DFT results

- Ga7PAs6 (R3m), on the lattice of Al7PAs6: PBEsol electron effective mass 0.03 electron masses
- Pr2O2S (P-3m1): MS-B86bl (remark: doubtful: the cell isn't fully relaxed) density of states within about 0.2 eV of the Fermi level 1.607 states/eV per atom, spin polarisation near the Fermi level 100 %, largest spin moment on one atom 1.889 μB
- B5P2AsSb2 (R3m, No. 160): PET-MAD-S 1.6 (machine-learned potential) bulk modulus 133 GPa
- SrLaZnNbO6 (P1), on the lattice of BaLaZnNbO6: GW (G₀W₀@r²SCAN) computed smallest direct gap 5.383 eV
- NiPd2RuSi4 (Pm, No. 6): SevenNet-l3i5 (machine-learned potential) (remark: without LO-TO splitting) highest zone-center phonon 393 cm⁻¹
- rhombohedral nickel carbide: vdW-DF-cx (remark: doubtful: it includes the strain energy of another functional's geometry) formation energy 0.0 eV per atom; vs measured: Ni3C (hexagonal, R-3c): formation enthalpy = 36 kJ/mol (298 K)
- B2 MnNi, +0.5% (001) biaxial strain: PBEsol orbital moment of the most magnetic element 0.010 μB, energy relative to the unstrained cell -0.198 meV/atom, mean in-plane stress, positive in tension -0.101 GPa
- Co7Fe2Mn5 (P4/mmm, No. 123): PBEsol transverse speed of sound in a polycrystal 3.658 km/s, elastic Debye temperature 543.8 K
- Pt5W (P4/mmm, No. 123): r2SCAN bulk modulus 276 GPa
- SnCd2La5 (I4/mcm, No. 140): PBEsol volume 30 Å³ per atom
- Lu2C (R-3m, No. 166), using the Y2C cell parameters: HSE06 elastic constant C13 4.94 GPa, elastic constant C33 92.88 GPa, elastic constant C44 20.42 GPa, Poisson's ratio (Hill average) 0.199, longitudinal speed of sound in a polycrystal 3.477 km/s, transverse speed of sound in a polycrystal 2.133 km/s
- Zn2HgBeSe4 (R3m, No. 160), +3% [0001] uniaxial strain: r2SCAN volume 23 Å³ per atom
- AlNi4Zr5 (P4/m, No. 83), -1.6% [110] uniaxial strain: r2SCAN volume 17 Å³ per atom
- Al3Tl2In2Sb7 (R3m, No. 160): r2SCAN lattice constant a 4.542 Å, lattice constant c 78.22 Å, density 5.601 g/cm³, mean distance to the nearest neighbour 2.756 Å
- delta-Al3Pd2: PBEsol formation energy -0.8 eV per atom
- Sc2Rh4TlAl (P4/mmm): HSE06 formation energy -1.1 eV per atom